crystal, symmetry, functional, theoretical band gap [eV]
Pt3Si2Sr, P6/mmm, HSE06 hybrid DFT, 0.00